Q: What does hybrid DFT (HSE06) give for polar orthorhombic HfO$_2$ (space group Pca2_1) with 3.12% of the cations replaced by Sc and 3.12% by Nb (fully relaxed (zero stress), one Hf$_{30}$ScNbO$_{64}$ SQS realization, single ferroelectric domain, Voigt axes 1 ∥ long lattice vector and 3 ∥ P counted from fluorite) (remark: not checked against measurements)?
A: The piezoelectric constant e$_{33}$ is -1.31 C/m², the piezoelectric constant e$_{31}$ is -2.03 C/m², the piezoelectric constant e$_{32}$ is -1.47 C/m², the piezoelectric constant e$_{15}$ is -0.34 C/m² and the piezoelectric constant e$_{24}$ is 0.56 C/m².

Q: What does r2SCAN+rVV10 give for HfO$_2$:Gd (Pca2₁, 12.5% cation-site substitution, 3.12% of O sites vacant for charge balance) (fully relaxed (zero stress), one Hf$_{28}$Gd$_4$O$_{62}$ SQS realization, single ferroelectric domain, Voigt axes 1 ∥ long lattice vector and 3 ∥ P counted from fluorite) (remark: not checked against measurements)?
A: The piezoelectric constant e$_{33}$ is -0.82 C/m², the piezoelectric constant e$_{31}$ is -0.23 C/m², the piezoelectric constant e$_{32}$ is -1.10 C/m², the piezoelectric constant e$_{15}$ is 0.23 C/m² and the piezoelectric constant e$_{24}$ is 0.65 C/m².

Task: estimate the DFT-PBEsol result for polar orthorhombic Hf$_{0.5}$Zr$_{0.5}$O$_2$ (space group Pca2_1) with 12.5% of the cations replaced by Y and 12.5% by Nb (fully relaxed (zero stress), one Hf$_{12}$Zr$_{12}$Y$_4$Nb$_4$O$_{64}$ SQS realization, single ferroelectric domain, Voigt axes 1 ∥ long lattice vector and 3 ∥ P counted from fluorite) (remark: not checked against measurements).
Answer: piezoelectric constant e$_{33}$ -1.66 C/m², piezoelectric constant e$_{31}$ -2.00 C/m², piezoelectric constant e$_{32}$ -1.78 C/m², piezoelectric constant e$_{15}$ -0.31 C/m² and piezoelectric constant e$_{24}$ 0.82 C/m²

Task: estimate the r2SCAN+rVV10 result for wurtzite AlN with Zn on 12.5% of the cation sites and Si on 12.5% of the cation sites (stress-free, one quasi-random Al36Zn6Si6N48 cell, single domain) (remark: not checked against measurements).
Answer: piezoelectric constant e$_{33}$ 1.27 C/m², piezoelectric constant e$_{31}$ -0.55 C/m², piezoelectric constant e$_{15}$ -0.32 C/m² and effective thin-film piezoelectric coefficient e$_{31}$,f -0.91 C/m²

Task: estimate the hybrid DFT (HSE06) result for Zn/Si co-substituted wurtzite AlN with cation-site fractions of 16.7% Zn and 16.7% Si (cell and ions relaxed to zero stress, one Al$_{32}$Zn$_8$Si$_8$N$_{48}$ SQS cell, single ferroelectric domain) (remark: not checked against measurements).
Answer: piezoelectric constant e$_{33}$ 1.20 C/m², piezoelectric constant e$_{31}$ -0.52 C/m², piezoelectric constant e$_{15}$ -0.31 C/m² and effective thin-film piezoelectric coefficient e$_{31}$,f -0.86 C/m²

Q: What does hybrid DFT (HSE06) give for Hf$_{0.75}$Zr$_{0.25}$O$_2$:La (Pca2₁, 6.25% cation-site substitution, 1.56% of O sites vacant for charge balance) (fully relaxed (zero stress), one Hf$_{23}$Zr$_7$La$_2$O$_{63}$ SQS realization, single ferroelectric domain, Voigt axes 1 ∥ long lattice vector and 3 ∥ P counted from fluorite) (remark: not checked against measurements)?
A: The piezoelectric constant e$_{33}$ is -1.34 C/m², the piezoelectric constant e$_{31}$ is -1.89 C/m², the piezoelectric constant e$_{32}$ is -1.54 C/m², the piezoelectric constant e$_{15}$ is -0.40 C/m² and the piezoelectric constant e$_{24}$ is 0.50 C/m².

Task: estimate the hybrid DFT (HSE06) result for polar orthorhombic (Pca21) Hf$_{0.5}$Zr$_{0.5}$O$_2$ with Te on 12.5% of the cation sites (fully relaxed (zero stress), one Hf$_{14}$Zr$_{14}$Te$_4$O$_{64}$ SQS realization, single ferroelectric domain, Voigt axes 1 ∥ long lattice vector and 3 ∥ P counted from fluorite) (remark: not checked against measurements; functionals disagree widely).
Answer: piezoelectric constant e$_{33}$ -0.41 C/m²

Q: What does DFT (LDA) give for Zn/Ti co-substituted wurtzite AlN with cation-site fractions of 12.5% Zn and 12.5% Ti (cell and ions relaxed to zero stress, one Al$_{36}$Zn$_6$Ti$_6$N$_{48}$ SQS cell, single ferroelectric domain) (remark: not checked against measurements)?
A: The piezoelectric constant e$_{33}$ is 1.96 C/m², the piezoelectric constant e$_{31}$ is -0.67 C/m², the piezoelectric constant e$_{15}$ is -0.29 C/m² and the effective thin-film piezoelectric coefficient e$_{31}$,f is -1.53 C/m².